DFT results

Crystal, Symmetry, Case, Method, Result, lab value
orthorhombic ordered In0.6Al0.4N, Imm2, "neutral vacancy on the indium sublattice (V_In) (site 2 of 2), supercell size: 30 atoms", DFT-HSE06, calculated largest energy gap near the Fermi level 1.130 eV; calculated energy gap between occupied and unoccupied states 1.130 eV; net spin magnetisation per cell 3 Bohr magnetons; largest local spin magnetic moment μ_spin 0.731 Bohr magnetons, "In0.6Al0.4N (alloy, P63mc): optical gap = 2.3 eV (film, 298 K, apparent gap, high residual carrier concentration, optical transmittance)"
tetragonal CaCr2O8Sr, I-4m2, -, DFT-HSE06, calculated largest energy gap near the Fermi level 3.928 eV; calculated energy gap between occupied and unoccupied states 3.928 eV, -